formula, symmetry, case, method, remark, change in the rigid work of separation per Re atom (from the pure crystal's) [eV], "peak traction (in rigid separation, estimated at r2SCAN's peak opening) [GPa]", "relative change in the peak traction (from the pure crystal's, estimated at r2SCAN's peak opening) [%]"
cubic Rh, #225, "(111) cleavage through a layer of substitutional Re on Rh sites, Re coverage 4.0 atoms nm⁻² or 1 per 4 primitive 1×1 cells, no net cell charge, cleavage through a 2.19 Å interlayer gap", RPBE on rescaled r2SCAN geometries, not checked against measurements; may be of another magnetic state, 0.73, 32.9, 10.2